DFT results

free-standing (001)-cut slab of Pbca TiO2 (brookite) containing 3 layers of metal atoms, indices defined for lattice constants 9.2, 5.4, 5.1 Å, nothing adsorbed | r²SCAN+rVV10 (remark: not checked against measurements; these methods wrongly put other TiO2 phases below rutile) | parent-crystal energy referenced to the bulk P42/mnm rutile phase -15.8 meV per cation